Computed values

Crystal & Symmetry & System & Method & Remark & Result \\
\hline
surface reaction CCCCHO* + O* ⟶ CCCCO* + OH* on the Ru(101̄1) slab & - & - & optB88-vdW//rev-vdW-DF2 & not checked against measurements & reaction energy relative to isolated adsorbed species, without coadsorbate interactions 0.78 eV \\
iodine loss from adsorbed SiHI (SiHI* → SiH* + I*) on the Si/Ti-terminated C54-TiSi₂(131) slab with bulk axes a < b < c & - & - & RPBE//rev-vdW-DF2 & not checked against measurements & reaction energy relative to isolated adsorbed species, without coadsorbate interactions -0.51 eV \\
β-Si3N4 & P63/m & interstitial Rh, net spin 1 μB at charge +2 and 2 μB at charge +1 & HSE06 & such energies were too low in their lab check & vertical photoluminescence energy for electron capture at charge +2 4.20 eV; vertical photoionisation energy for hole release from charge state +2 1.56 eV \\
the reaction SiClN(C(CH3)(NCH3))(CH3)* → Me-amd* + SiCl* on Si-terminated MnP-type RhSi(011) (axes b < a < c) & - & Me-amd: N,N'-dimethylacetamidinate & RPBE//rev-vdW-DF2 & not checked against measurements & reaction energy relative to isolated adsorbed species, without coadsorbate interactions 0.09 eV \\
monoclinic YAl₃N₄ & Cm & cobalt-on-yttrium substitution (Co(Y)), chemically ordered alloy & DD-RSH-CAM & this method missed its lab check & q_min (lowest stable charge state) -1 e \\
Cl atom loss from gaseous Te(SiH₃)Cl to form Te(SiH₃) & - & - & PBE0-D3(BJ)//ωB97X-D3(BJ) & not checked against measurements & energy required to break the bond at T = 0 K 2.53 eV \\
cubic scandium trialuminide (Al₃Sc) & Pm3̄m & freestanding (111) thin film (t = 1.18 nm), slab of 5 atomic layers, ordered O adlayer (3.5 atoms/nm²) on the top surface & r²SCAN & - & electronic density of states D(EF) per atom of the conducting material 0.335 states/(eV atom) \\
polar orthorhombic (Pca21) HfO2 with Gd on 6.25% of the cation sites, Ce on 3.12% of the cation sites and compensating vacancies on 1.56% of the O sites & - & stress-free, one quasi-random Hf29Gd2CeO63 cell, uniform polarization reversal through the tetragonal structure & r2SCAN+rVV10 & not checked against measurements & barrier height for polarization switching 66.0 meV per formula unit; ΔE between final and initial polarization states, E_final − E_initial, with dopants kept on their original sites 32.3 meV per formula unit; spontaneous polarisation along c, taken as half the switched charge 47.1 μC cm⁻² \\
silylation channel of the gas-phase CuI + SiH₄ reaction leading to Cu(SiH₃) + HI & - & - & r2SCAN-D4//ωB97X-D3(BJ) & not checked against measurements & molar reaction enthalpy ΔrH at T = 298 K 90.5 kJ mol⁻¹ \\
gas-phase reaction In(OtBu)3 → In(OtBu)2 + OtBu & - & - & ωB97M(2)//PBE0-D3(BJ) & not checked against measurements & bond dissociation enthalpy (BDE) at 298 K 318.4 kJ mol⁻¹ \\
vacant O site in amorphous In–Ga–Zn oxide (In:Ga:Zn = 1:3:2) & - & realization no. 4 of the 168-atom cell, electron chemical potential at the CBM, atomic reference ½O₂ & HSE06 & a learned potential made the glass; not checked against measurements; corrected for the glass's own relaxation & E_form,min + E_mig (long-range), charge +2 4.11 eV \\
gas-phase dissociation MoO2Me⁻ → MoO2⁻ + CH3 & - & - & ωB97M-V//ωB97X-D3(BJ) & not checked against measurements; a ground state's spin is unsure & reaction energy for dissociation at 0 K 2.90 eV \\
tetragonal SrCu₂Si₂ & I4/mmm & orientation-averaged, single crystal, diffuse surface scattering (p = 0) & r2SCAN with spin–orbit coupling + a Boltzmann size-effect model & not checked against measurements; its bulk resistivity comes from a calculation that missed its lab check & resistivity of a 5 nm wide square wire at 295 K 34.8 μΩ-cm; resistivity of a 10 nm wide square wire at 295 K 22.4 μΩ-cm; resistivity of a 20 nm wide square wire at 295 K 16.1 μΩ-cm; resistivity of a 50 nm wide square wire at 295 K 12.4 μΩ-cm \\
reaction Ti(CH3CH(CH2)CH3)CpCl2* + H* → TiCpCl2* + CH3CH(CH3)CH3* on Al-terminated Al3Ti(110) & - & - & rev-vdW-DF2 & - & length of the breaking Ti-C bond in the transition state 2.35 Å; r(C···H) of the newly forming bond in the transition structure 1.58 Å; modulus of the imaginary harmonic frequency of the transition structure on a rigid slab 901 cm-1; q_ads(TS), net Bader charge -1.21 e; ZPE difference between transition state and initial state 0.06 eV \\
Hf₀.₅Zr₀.₅O₂ (polar orthorhombic Pca2₁) doped with Mg on 6.25% of the cation sublattice and charge-balanced by vacancies on 3.12% of O sites & - & one Hf₁₅Zr₁₅Mg₂O₆₂ quasi-random supercell as a single-domain (001) film, equibiaxial strain of -2%, Voigt axes set with 1 on the long axis and 3 on the polarization vector counted from the fluorite structure & PBEsol & not checked against measurements & C44 68 GPa; C55 79 GPa; C66 109 GPa \\
otherwise H-covered Si(001) with a (2×1) reconstruction & - & reaction Br* + H* → HBr(g) (recombinative desorption) at the two atoms of one dimer (Si-Br and Si-H), lateral cell area of 2.36 nm² & HSE06-D3(BJ)//r2SCAN+rVV10 with a ωB97M-V cluster correction & not checked against measurements & ΔE_rxn (separated products) 3.21 eV; energy change of reaction up to the adsorbed products 3.04 eV; desorption energy E_des (gaseous product) 0.18 eV \\
Cl⁻ + WCl(NH₂)⁺ ion-pair channel of gas-phase WCl₂(NH₂) under electron impact & - & - & CCSD(T)//ωB97X-D3(BJ) & not checked against measurements & thermochemical threshold at 0 K 8.34 eV \\
oxygen vacancy near the a-Al₂O₃/a-InGaZn₄O₇ interface & - & interface 2, depth 5.0 Å into a-InGaZn₄O₇, CN(Ga) = 1, CN(In) = 3, CN(Zn) = 1 & HISS & one site in one model; shallow levels aren't counted; a lower structure may be missing & stable charge state at the VBM of amorphous InGaZn₄O₇ 2 e; most stable charge state when EF lies at the CBM of a-InGaZn₄O₇ 0.00 e \\
O at the coincidence interface of Ir(111) with N-terminated WC-type TaN(0001) & - & one solute atom per 1.02 nm², matched at 16:13 surface cells, rotated by 13.9°, TaN strained by 2.7% and 2.7% & PBEsol & the same calculation in r2SCAN missed its lab check; an idealized interface, with no sites tried inside the TaN; the fracture surfaces are metastable & Δ(2γ_int) per solute atom in the Rice-Wang model, solute on the TaN fracture surface (negative = embrittling) -3.20 eV \\
ZrO₂ (polar orthorhombic Pca2₁) doped with Sr on 6.25% of the cation sublattice and charge-balanced by vacancies on 3.12% of O sites & - & (001) film, -2% epitaxial strain, one Zr₃₀Sr₂O₆₂ SQS supercell & r2SCAN+rVV10 & - & density ρ 6.045 g/cm3; effective polar-mode frequency 308 cm-1 \\
amorphous SiO2 with 4.1 OH per nm² & - & bis(ethylcyclopentadienyl)ruthenium adsorbed on a full inhibitor layer of tris(dimethylamino)(methyl)silane (bound by SiMe(NMe2)3 + H* → SiC5H15N2* + C2H7N; 1.4 per nm²), 1.45 nm² cell, gas at 10 Pa & transition-state theory on optB88-vdW//r2SCAN+rVV10 & not checked against measurements; one patch of a glass that a learned potential made; the slab has a lower form; with estimated vibrations & log10 of the equilibrium fractional coverage by the intact molecule at 250 °C, ignoring reactions -4.0 \\
an isolated pair of neutral Ar and Cd atoms & - & lowest electronic state found, relative to the separate atoms & scalar-relativistic MP2 & not checked against measurements & potential energy of interaction with the atoms 0.3 Å apart 6070.8 eV; potential energy of interaction with the atoms 0.35 Å apart 4145.4 eV; potential energy of interaction with the atoms 0.4 Å apart 2899.7 eV; potential energy of interaction with the atoms 0.5 Å apart 1560.7 eV; potential energy of interaction with the atoms 0.6 Å apart 918.4 eV; potential energy of interaction with the atoms 0.7 Å apart 545.0 eV \\
gaseous HfMe(OMe) & - & name: methoxo(methyl)hafnium & binary-encounter-Bethe (BEB) theory on Hartree-Fock orbitals with an ωB97M-V threshold & not checked against measurements; Hartree-Fock's electronic state may differ from DFT's & total electron-impact ionization cross section at 50 eV 12.5 Å²; total electron-impact ionization cross section at 70 eV 12.8 Å²; total electron-impact ionization cross section at 100 eV 12.2 Å²; total electron-impact ionization cross section at 200 eV 9.57 Å²; total electron-impact ionization cross section at 500 eV 5.58 Å²; total electron-impact ionization cross section at 1000 eV 3.38 Å² \\
rearranged fluorinated m-ZrO₂(1̄11) with surface F, after 0.8 O/nm² are each replaced by 2 F & - & reaction O(surface) + 2 HF(g) → 2 F(surface) + H2O(g), A = 1.33 nm² per surface cell & r2SCAN+rVV10 & not checked against measurements; a rebuilt layer, which a real surface needn't reach & mean differential reaction energy over the range from zero to this coverage -1.32 eV \\
gaseous GaBr3 & - & name: gallium tribromide & binary-encounter-Bethe (BEB) theory on Hartree-Fock orbitals with an ωB97M-V threshold & not checked against measurements & k_ion (Maxwellian electrons, kBT = 2 eV) 3.1e-16 m³/s; k_ion (Maxwellian electrons, kBT = 3 eV) 2.9e-15 m³/s; k_ion (Maxwellian electrons, kBT = 5 eV) 2e-14 m³/s; k_ion (Maxwellian electrons, kBT = 10 eV) 1e-13 m³/s \\
V_O in an amorphous-ZrO₂ stack between TiN(001) electrodes & - & interface 2, a-ZrO₂ side, 9.4 Å from the electrode's surface plane, site bonded to 4 Zr, 8.6×10¹³ /cm² & LAK & one site in one model; includes a wider rearrangement of the stack; not checked against measurements & E_f at the electrode's EF (O₂ molecule reference) 5.77 eV; O scavenging energy with the electrode interior taking up this site's O interstitially (negative = energy gain) 7.73 eV; ΔE(O at this site + existing V_N in electrode → O on the N site), negative if downhill 1.28 eV; reaction energy for moving this site's oxygen atom to the nearer interface (negative = exothermic) 0.78 eV \\
monoclinic hafnium dioxide & - & magnesium-on-hafnium substitution (Mg(Hf)), total magnetic moment 0 μB for q = 0 and 1 μB for q = -1 & HISS & one charge is never the lowest (negative U); the carrier changes its orbital on the way; one vibration describes it poorly; the host also self-traps holes; from an extrapolated curve; such barriers missed their lab check, and real ones can be far lower & Marcus-theory energy barrier to hole capture, initial charge -1 0.25 eV \\
isolated neutral Tc–Ba atom pair & - & lowest of the calculated electronic states & scalar-relativistic r2SCAN & - & HOMO level at 0.35 Å separation -3.21 eV; HOMO level at 0.4 Å separation -3.73 eV; HOMO level at 0.45 Å separation -3.96 eV; HOMO level at 0.5 Å separation -5.29 eV; HOMO level at 0.6 Å separation -4.23 eV; HOMO level at 0.7 Å separation -3.61 eV \\
cassiterite (SnO$_{2}$) & - & substitutional rhenium on the tin site & G0W0 from r2SCAN + r2SCAN relaxation energies & spin-orbit coupling matters here, and is left out; less sure for a partly filled d or f shell; the host's gap may be too narrow; not converged with the cell's size; not checked against measurements & (+3/+2) CTL above the VBM 0.41 eV \\
aqueous cleavage of the Si-O bond of Si(CH3)3-OSiH3 (a cluster model of a low-k organosilicate) by water (helped by acetic acid) & - & direct mechanism with no adduct intermediate, 3 additional explicit waters, etchant concentration 1 mol/L & r2SCAN-D4/SMD//B3LYP-D4 & this method missed its lab check & ΔGRC relative to isolated reactants (T = 25 °C) 21.8 kJ mol⁻¹; Gibbs energy of the transition state relative to the separated reactants (Si-O forms, Si-O breaks and H transfer, 25 °C) 103.1 kJ/mol; Gibbs free energy of the product complex relative to the separated reactants at 25 °C 30.1 kJ mol⁻¹ \\
amorphous In-Ga-Zn oxide (In:Ga:Zn = 3:1:2) & - & O vacancy (charge +1; the missing O was bonded to 2 In and 1 Ga; nearest metals Ga at 1.7 Å, In at 2.1 Å, In at 2.4 Å, Ga at 3.4 Å and Zn at 3.5 Å) & r²SCAN & not checked against measurements; a learned potential made the glass; this form is never the stable one in HSE06 & In, Ga and H hyperfine-induced ESR width (SD of the full spectrum about its centre) 114.8 mT; standard deviation of the full EPR spectrum due to In, Ga and H hyperfine splittings excluding the largest-contributing nucleus 72.4 mT; spin-density participation ratio normalised to a cell of about 170 atoms 0.047 \\
BN & F-43m & Na on B's site, charge +1, 3 unpaired electrons, no free-carrier scattering, 1e20 defects/cm³ & HSE06 (partly with r2SCAN force constants) + T-matrix and Boltzmann transport & the same calculation in r2SCAN missed its lab check on dopants that give free carriers; the defect's scattering is probably a little low; leaves out scattering by the defect's spin or reorientation; from a small supercell, whose images affect the defect strongly & lattice thermal conductivity κL at 300 K for a boundary mean free path of 20 nm 56.4 W/(m·K); lattice thermal conductivity κL at 300 K for a boundary mean free path of 100 nm 137 W/(m·K); lattice thermal conductivity κL at 300 K for a boundary mean free path of 1000 nm 239 W/(m·K) \\